Computed values

When a Ga atom (with a share of the trapped electrons; neighbours O at 1.86, 1.90 and 1.94 Å; nearest metal Ga at 2.46 Å; 1.56 Å from the defect) at an O vacancy (charge 0; the missing O was bonded to 3 Ga and 1 Zn; nearest metals Ga at 1.6 Å, Ga at 1.8 Å, Ga at 2.1 Å, Zn at 2.7 Å and Ga at 3.5 Å) in amorphous GaZnO_x (Ga/Zn = 5/1) is calculated with r²SCAN (remark: not checked against measurements; a learned potential made the glass; with the core hole its sign may differ), the Ga 1s binding energy shift without final-state effects, relative to the Ga average in the defect-free film is 0.06 eV and the Ga 1s binding energy shift in the initial-state approximation, relative to the same atom without the defect is -0.05 eV. We ran optB88-vdW//rev-vdW-DF2 on the reaction Al(CH3)2(Cp)* → Al(CH3)2* + (Cp)* on Al-terminated Ni2Al3(10-11) (remark: this method puts whole depositions too far uphill; an adsorbate's ring lies on the surface, and has nearly left its metal) and found that its reaction energy relative to isolated adsorbed species, without coadsorbate interactions is -0.40 eV.